Computed values

ordered AlAs0.5Sb0.5 (11-20) surface [P3m1, trigonal], 4.2 Å thin film | HSEsol | computed minimum direct energy gap: 2.455 eV
ordered AlSe0.5S0.5, Al-site Cd (Cd(Al)) (next to 1 Al and 3 S) in a sheet, 12.5% Cd-doped | DFT (LDA) (remark: doubtful) | vacuum work function: 5.93 eV
4H-stannic sulfide | PBEsol+D3(BJ)+SOC (remark: doubtful: it includes the strain energy of another functional's geometry) | E_f: -0.60 eV atom⁻¹ [experiment: SnS2 (trigonal, P-3m1): formation enthalpy -168 kJ/mol, or -0.58 eV/atom]
PtSe8Ta2Zr [C2, monoclinic] | PBE+D3(BJ) | density of states within about 0.4 eV of the Fermi energy: 0.514 states/eV per atom
rock-salt PbSe [Fm-3m], Ag substituting for Pb, 25% Ag | DFT-PBEsol | computed gap between the highest occupied and lowest unoccupied levels: 0.000 eV
B2 CoAl [Pm-3m] | DFT-PBE | density of states within about 0.4 eV of the Fermi energy: 0.442 states/eV per atom
ordered GaTe0.5Se0.5 [P63mc, hexagonal], ultrathin sheet, layer count 3 | DFT (LDA) (remark: doubtful) | electron effective mass: 0.30 m₀
BiSbSe3, ultrathin sheet | LAK | E_vac − E_CBM: 4.70 eV
Li2O6WZr [R3, rhombohedral], W-site Nb (Nb(W)), 1/4 substitution | BLYP | cell spin magnetic moment: 1 Bohr magnetons | maximum local spin moment: 0.174 Bohr magnetons
potassium tetraoxorhenate(VII) (KReO4) [C2/c, monoclinic], neutral O-site vacancy (V(O)), 24-atom supercell, referenced to the pure elements | DFT-r2SCAN (remark: doubtful: it includes the strain energy of another functional's geometry) | E_f: 4.05 eV
CoCu3 [C2/c] | DFT-PBEsol | computed energy band gap: 0.00 eV
hcp nickel (0001) surface [P63/mmc, hexagonal], 6.0 Å thin film | DFT-PBEsol | density of states within about 0.2 eV of the Fermi energy: 2.043 states/eV per atom | spin polarization near the Fermi level: -83.69 % | maximum local spin moment: 0.697 Bohr magnetons
AlAs3Ga2 [P3m1, trigonal] | DFT-r2SCAN | computed minimum direct energy gap: 1.246 eV
ordered Ba0.5Sr0.5HfO3 [Cmmm, orthorhombic] | DFT-PBEsol | E_f: -3.39 eV atom⁻¹
GeIn2Te4 [R-3m], sheet, 1 layer | rev-vdW-DF2 | density of states within about 0.2 eV of the Fermi energy: 0.232 states/eV per atom
ordered Sb2Se1.5Te1.5 [P1, triclinic], neutral antisite Te on the Sb sublattice (Te(Sb)) (site 3 of 4), 30-atom supercell, referenced to the pure elements | PBE+D3(BJ) (remark: doubtful: it includes the strain energy of another functional's geometry) | E_f: 0.98 eV